First-principles data

SnHg3S4 (P-43m), +2% (001) biaxial strain, out-of-plane dimension fixed / HSE06 hybrid DFT / mean distance to the closest neighbouring atom: 2.639 Å / shortest center-to-vertex distance in the Sn coordination polyhedron: 2.789 Å / distance from Sn to its farthest first-shell neighbor: 2.789 Å
ZnSnSSe (P63mc) / MS-PBEl / direction-averaged hole mass mh (harmonic mean): 0.621 m₀
CaMn3SiGe3O12 (R-3) / PBEsol+SOC (remark: not the ground state) / magnetic moment per atom: 0.75 μB per atom
CuPo (F-43m) / r2SCAN meta-GGA / average volume per atom: 27.6 Å³ per atom
TiZr3SSe7 (P3m1), +1.2% equibiaxial strain in (0001) / HSE06+D3 / average volume per atom: 25.2 Å³ per atom
Nb6WPd (I4/mmm) / AM05 / electronic density of states near the Fermi level (within about 0.2 eV): 0.767 states/eV per atom
La5As4Sb (I4/mmm), +1.5% equibiaxial strain in (001) / r2SCAN meta-GGA / unit-cell parameter a: 4.506 Å / unit cell dimension c: 31.19 Å / mass per unit volume: 5.853 g/cm^3 / mean distance to the closest neighbouring atom: 3.081 Å / shortest center-to-vertex distance in the La coordination polyhedron: 3.039 Å / distance from La to its farthest first-shell neighbor: 3.236 Å
SrSnO3 (strontium stannate) (Imma), -2% equibiaxial strain in (100) / LMBJ / direction-averaged hole mass mh (harmonic mean): 1.868 m₀
K2NiF4-type rubidium tetrafluoromanganate(II) / DFT (PBEsol) / magnetic moment per atom: 0.71 μB per atom
C16H6F4N2O2 (P21/c), P = 4 GPa / rVV10 / theoretical lowest direct bandgap: 0.917 eV
Mo3Hg (Pm-3n) / MS-B86bl / electronic density of states near the Fermi level (within about 0.2 eV): 0.494 states/eV per atom
CuSnZn2O4 (P2/m) / DFT (PBEsol) / theoretical Eg: 0.00 eV